Calculated properties

With r²SCAN with semicore states, we obtain for a Zn atom (bonded to 5 O at 1.90 to 2.44 Å) in amorphous In-Zn oxide (In:Zn = 1:2) (defect-free, quenched sample 7) (remark: such values missed their lab check; a learned potential made the glass) a C_Q(⁶⁷Zn) of -14.4 MHz.

With LAK on r²SCAN geometries, we obtain for a Zn atom (bonded to 4 O; 3.08 Å from the defect) at interstitial H (charge -1; as a hydroxyl; nearest metals Zn at 2.4 Å, Zn at 2.5 Å, Zn at 2.5 Å, Zn at 2.8 Å and Zn at 3.1 Å) in amorphous Ga-Zn oxide (Ga:Zn = 1:5) (remark: such values missed their lab check; a learned potential made the glass; it may ionize in a larger cell; metals trap two of the electrons, and in HSE06 such forms are almost never as stable as charge +1) a C_Q(⁶⁷Zn) of 10.8 MHz.

Calculations on a Zn atom (bonded to 5 O at 1.99 to 2.24 Å) in amorphous indium zinc oxide with an atomic In:Zn ratio of 2:1 (quenched, defect-free, sample ID 7) with r²SCAN with semicore states (remark: such values missed their lab check; a learned potential made the glass) yield a C_Q(⁶⁷Zn) of 12.3 MHz.

With r2SCAN, we obtain for a Zn atom (bonded to 4 O; 3.71 Å from the defect) at interstitial H (charge -1; as H on metal; nearest metals Zn at 1.5 Å, Zn at 1.8 Å, Zn at 1.9 Å, Zn at 2.9 Å and Zn at 3.4 Å) in amorphous In-Ga-Zn oxide (In:Ga:Zn = 2:1:3) (remark: such values missed their lab check; a learned potential made the glass; usually not the lowest form at this charge; includes a lasting rearrangement of the glass) a C_Q(⁶⁷Zn) of 10.0 MHz and an EFG asymmetry parameter η of 0.61.

With r²SCAN with semicore states, we obtain for a Zn atom (bonded to 4 O at 1.90 to 2.06 Å) (the highest in coupling of 3 such) in amorphous indium zinc oxide with an atomic In:Zn ratio of 1:1 (quenched, defect-free, sample ID 6) (remark: such values missed their lab check; a learned potential made the glass) a C_Q(⁶⁷Zn) of 31.2 MHz.

With r2SCAN, we obtain for a Zn atom (bonded to 4 O; 3.71 Å from the defect) at an O vacancy (charge 0; the missing O was bonded to 2 In and 1 Ga; nearest metals In at 1.6 Å, Ga at 1.7 Å, In at 2.4 Å, Zn at 3.3 Å and In at 3.6 Å) in a-InGaZnO (In:Ga:Zn = 5:1:6) (remark: such values missed their lab check; a learned potential made the glass; it may ionize in a larger cell) a C_Q(⁶⁷Zn) of 19.5 MHz and an EFG asymmetry parameter η of 0.89.

With r2SCAN, we obtain for a Zn atom (neighbours O at 1.98, 2.04, 2.11 and 2.14 Å; H at 1.69 Å; nearest metal In at 2.89 Å; 1.69 Å from the defect) at an O vacancy holding one H (charge -1; as H on metal; the missing O was bonded to 3 In and 1 Zn; nearest metals In at 2.1 Å, In at 2.1 Å, In at 2.4 Å, Zn at 2.4 Å and Zn at 3.0 Å) in amorphous InGaZnO4 (remark: such values missed their lab check; a learned potential made the glass; it may ionize in a larger cell; metals trap two of the electrons, and in HSE06 such forms are almost never as stable as charge +1) a C_Q(⁶⁷Zn) of 13.0 MHz and an EFG asymmetry parameter η of 0.84.

Calculations on a Zn atom (bonded to 4 O at 1.88 to 2.20 Å) in amorphous gallium zinc oxide with an atomic Ga:Zn ratio of 1:1 (quenched, defect-free, sample ID 8) with LAK on r²SCAN geometries (remark: such values missed their lab check; a learned potential made the glass) yield a C_Q(⁶⁷Zn) of 31.7 MHz.

With r2SCAN, we obtain for a Zn atom (bonded to 4 O; 3.90 Å from the defect) at an O vacancy holding one H (charge +1; as H on metal; the missing O was bonded to 2 Ga and 2 Zn; nearest metals Zn at 1.8 Å, Ga at 1.9 Å, Ga at 2.4 Å, Zn at 2.4 Å and Ga at 3.5 Å) in a-InGaZnO (In:Ga:Zn = 1:3:6) (remark: such values missed their lab check; a learned potential made the glass) a C_Q(⁶⁷Zn) of -27.1 MHz and an EFG asymmetry parameter η of 0.86.

Calculations on a Zn atom (bonded to 3 O; to 4 O without the defect; 2.53 Å from the defect) at an O vacancy (charge 0; the missing O was bonded to 3 In and 1 Zn; nearest metals In at 1.8 Å, In at 2.0 Å, Zn at 2.5 Å, In at 2.7 Å and In at 3.5 Å) in amorphous indium zinc oxide with an atomic In:Zn ratio of 1:3 with HSE06 on r²SCAN geometries (remark: such values missed their lab check; a learned potential made the glass; it may ionize in a larger cell) yield a C_Q(⁶⁷Zn) of 33.8 MHz.

With HSE06 on r²SCAN geometries, we obtain for a Zn atom (bonded to 5 O; 2.59 Å from the defect) at interstitial H (charge -1; as a hydroxyl; nearest metals Zn at 2.3 Å, Zn at 2.5 Å, Zn at 2.5 Å, Zn at 2.6 Å and Zn at 2.9 Å) in amorphous In-Ga-Zn oxide (In:Ga:Zn = 1:1:4) (remark: such values missed their lab check; a learned potential made the glass; metals trap two of the electrons, and in HSE06 such forms are almost never as stable as charge +1; includes a lasting rearrangement of the glass) a C_Q(⁶⁷Zn) of 14.9 MHz.

Calculations on a Zn atom (bonded to 4 O at 1.92 to 2.13 Å) in a-InGaZnO (In:Ga:Zn = 2:1:2) (quenched, defect-free, sample ID 7) with LAK on r²SCAN geometries (remark: such values missed their lab check; a learned potential made the glass) yield a C_Q(⁶⁷Zn) of 27.3 MHz.

Calculations on a Zn atom (bonded to 4 O at 1.93 to 2.15 Å) in amorphous In-Ga-Zn oxide (In:Ga:Zn = 1:4:1) (defect-free, quenched sample 3) with LAK on r²SCAN geometries (remark: such values missed their lab check; a learned potential made the glass) yield a C_Q(⁶⁷Zn) of 30.4 MHz.

Calculations on a Zn atom (bonded to 5 O; 3.21 Å from the defect) at an O vacancy holding two H (charge 0; as two H on metals; the missing O was bonded to 2 In and 1 Zn; nearest metals Zn at 1.9 Å, In at 2.2 Å, In at 2.4 Å, Zn at 3.2 Å and In at 3.4 Å) in amorphous indium zinc oxide with an atomic In:Zn ratio of 5:1 with LAK on r²SCAN geometries (remark: such values missed their lab check; a learned potential made the glass; the structure isn't a minimum in HSE06) yield a C_Q(⁶⁷Zn) of -11.5 MHz.

Calculations on a Zn atom (bonded to 5 O; 3.68 Å from the defect) at an O vacancy holding one H (charge +1; as H on metal; the missing O was bonded to 2 Ga and 1 Zn; nearest metals Ga at 1.8 Å, Zn at 2.2 Å, Ga at 2.9 Å, Zn at 3.1 Å and Zn at 3.2 Å) in a-InGaZnO (In:Ga:Zn = 1:1:2) with r2SCAN (remark: such values missed their lab check; a learned potential made the glass; includes a lasting rearrangement of the glass) yield a C_Q(⁶⁷Zn) of 25.9 MHz and an EFG asymmetry parameter η of 0.68.

With LAK on r²SCAN geometries, we obtain for a Zn atom (bonded to 3 O; to 4 O without the defect; 3.40 Å from the defect) at an O vacancy (charge +2; the missing O was bonded to 2 In, 1 Ga and 1 Zn; nearest metals In at 1.9 Å, Ga at 2.0 Å, In at 2.6 Å, In at 2.9 Å and Zn at 3.2 Å) in a-InGaZnO (In:Ga:Zn = 3:1:2) (remark: such values missed their lab check; a learned potential made the glass; includes a lasting rearrangement of the glass) a C_Q(⁶⁷Zn) of 47.1 MHz.

With r²SCAN with semicore states, we obtain for a Zn atom (bonded to 4 O at 1.94 to 2.05 Å) in amorphous gallium zinc oxide with an atomic Ga:Zn ratio of 1:2 (quenched, defect-free, sample ID 5) (remark: such values missed their lab check; a learned potential made the glass) a C_Q(⁶⁷Zn) of 29.8 MHz.

Calculations on a Zn atom (bonded to 3 O; to 4 O without the defect; 1.61 Å from the defect) at an O vacancy (charge 0; the missing O was bonded to 2 In and 2 Zn; nearest metals Zn at 1.6 Å, Zn at 1.8 Å, In at 1.8 Å, In at 2.5 Å and Zn at 3.7 Å) in a-InGaZnO (In:Ga:Zn = 3:1:1) with LAK on r²SCAN geometries (remark: such values missed their lab check; a learned potential made the glass) yield a C_Q(⁶⁷Zn) of 7.1 MHz.

With r²SCAN with semicore states, we obtain for a Zn atom (bonded to 4 O at 1.96 to 2.06 Å) in amorphous indium zinc oxide with an atomic In:Zn ratio of 1:5 (quenched, defect-free, sample ID 3) (remark: such values missed their lab check; a learned potential made the glass) a C_Q(⁶⁷Zn) of -12.0 MHz.

With r2SCAN, we obtain for a Zn atom (bonded to 5 O; 3.73 Å from the defect) at an O vacancy (charge 0; the missing O was bonded to 2 In, 1 Ga and 1 Zn; nearest metals Ga at 1.5 Å, In at 2.1 Å, In at 2.6 Å, Zn at 2.9 Å and Zn at 3.0 Å) in a-InGaZnO (In:Ga:Zn = 3:2:1) (remark: such values missed their lab check; a learned potential made the glass) a C_Q(⁶⁷Zn) of 10.7 MHz and an EFG asymmetry parameter η of 0.24.

Calculations on a Zn atom (bonded to 4 O; 2.58 Å from the defect) at an O vacancy with two H 2.2 and 4.7 Å away (charge +2; as one H on metal and a hydroxyl; the missing O was bonded to 2 In, 1 Ga and 1 Zn; the metals nearest to the vacant site are Zn at 2.0 Å, Ga at 2.1 Å, In at 2.5 Å, In at 2.9 Å and Ga at 3.2 Å) in amorphous In-Ga-Zn oxide (In:Ga:Zn = 1:2:1) with HSE06 on r²SCAN geometries (remark: such values missed their lab check; a learned potential made the glass) yield a C_Q(⁶⁷Zn) of -22.9 MHz.